First-principles data

BaZn2AlGe (barium zinc aluminum germanide) (I4mm), (100) face, 13.3 Å slab; BLYP; DOS near EF (about ±0.2 eV): 0.391 states/eV per atom